{"formula": "Ca6Cr2N6H", "sg": "R-3", "xc": "r2SCAN meta-GGA", "theoretical band gap [eV]": 0.20}
{"formula": "Pt2PdMg3Sc3", "sg": "P-62m", "xc": "r2SCAN meta-GGA", "theoretical band gap [eV]": 0.00}
{"formula": "C7H16NPSi", "sg": "P21/m", "xc": "HSE06 hybrid DFT", "theoretical band gap [eV]": 3.77}
{"formula": "Ga2GeS4", "sg": "Cccm", "xc": "r2SCAN meta-GGA", "theoretical band gap [eV]": 2.29}
{"formula": "Ti4InBi", "sg": "Cmmm", "xc": "r2SCAN meta-GGA", "theoretical band gap [eV]": 0.00}
{"formula": "Cs2CePr2Se6", "sg": "C2/m", "xc": "HSE06 hybrid DFT", "remark": "4f levels left out", "theoretical band gap [eV]": 2.14}
{"formula": "SrBaS2", "sg": "P4/nmm", "xc": "HSE06 hybrid DFT", "theoretical band gap [eV]": 3.17}
{"formula": "Pt4La2AsP3", "sg": "P-4m2", "xc": "HSE06 hybrid DFT", "theoretical band gap [eV]": 0.00}
{"formula": "AmAl3SrO7", "sg": "Cmm2", "xc": "HSE06 hybrid DFT", "theoretical band gap [eV]": 3.54}
{"formula": "Pu3MnTl4O12", "sg": "Im-3m", "xc": "r2SCAN meta-GGA", "theoretical band gap [eV]": 0.38}
{"formula": "CrNa2Sb2S6", "sg": "C2/m", "xc": "HSE06 hybrid DFT", "theoretical band gap [eV]": 0.00}
{"formula": "CsMnHfS3", "sg": "Cmcm", "xc": "HSE06 hybrid DFT", "theoretical band gap [eV]": 0.00}